Simulation summary

According to rev-vdW-DF2, NH3 adsorbed on Mo(110), with half a layer of O in threefold hollows (2×1) (coverage 0.89 per nm², intact) has a shortest N_ads–Mo_surf bond distance of 2.31 Å.

At the r2SCAN on r2SCAN+rVV10 geometries level, a C atom (bonded to 3 H and Cl) of gaseous chloromethane (CH3Cl) (free gas-phase molecule) shows a Bader atomic charge q(C) in the electronic ground state of 0.15 e and a net Bader charge of the core-ionized carbon atom, core-hole charge included of -0.89 e.

According to hybrid DFT (HSE06), La–Al co-doped polar o-phase Hf<sub>0.5</sub>Zr<sub>0.5</sub>O<sub>2</sub> (Pca2_1) with La on 6.25% and Al on 6.25% of cation sites, compensated by vacancies on 3.12% of O sites (mechanically free, single Hf<sub>14</sub>Zr<sub>14</sub>La<sub>2</sub>Al<sub>2</sub>O<sub>62</sub> SQS, monodomain, long axis as 1, polarization as 3, sign of P taken from the fluorite reference) (remark: not checked against measurements; the polar phase is strongly distorted) has a stiffness coefficient C11 of 265 GPa, a stiffness coefficient C22 of 364 GPa, a stiffness coefficient C33 of 363 GPa, a stiffness coefficient C23 of 122 GPa, a stiffness coefficient C13 of 82 GPa and a stiffness coefficient C12 of 104 GPa.

According to hybrid DFT (HSE06), a nearest-neighbor N<sub>Si</sub>–N<sub>i</sub> pair in Si (minimum-energy configuration at every charge state) has a V<sub>rel</sub> (q = 0) of -20.4 Å³, a lower bound over defect orientations of the formation energy change per unit tensile biaxial strain in the (001) plane, defect charge 0 of 2 meV/%, a biaxial strain coefficient of the defect formation energy ((001) plane, tensile positive), highest value over all orientations, charge state 0 of 234 meV/%, a strain sensitivity of the defect formation energy under [110] uniaxial tensile stress, signed minimum over orientations (q = 0) of -28 meV/% and a maximum ∂E<sub>form</sub>/∂ε over orientations, uniaxial tension along [110] with lateral relaxation, charge state 0 of 135 meV/%.